CsUCl4 [C2/c] was studied in r²SCAN+U, where its electron effective mass equals 0.35 mₑ.
Cs2RbSrF5 [Immm] was studied in r²SCAN shifted to the HSE06 gap, where its long-wavelength refractive index equals 1.46, its electronic contribution to the dielectric constant equals 2.12, its refractive index at 589 nm equals 1.47, its double refraction at long wavelengths equals 0.006, its optical anisotropy Δn (589 nm) equals 0.006 and its Abbe coefficient equals 80.
Within DFT (r2SCAN), Nb6MoIr [Amm2] is found to have a L* of 84, a color coordinate a* of 0.00, a CIELAB yellow-blue coordinate b* of 5 and a chroma in the CIE L*a*b* colour space of 5.
Na2CaHfO4 [P2/m] was studied in DFT (r2SCAN), where its distance between the nearest hafnium and oxygen atoms equals 2.07 Å, its distance between the nearest calcium and oxygen atoms equals 2.30 Å and its distance between the nearest sodium and oxygen atoms equals 2.39 Å.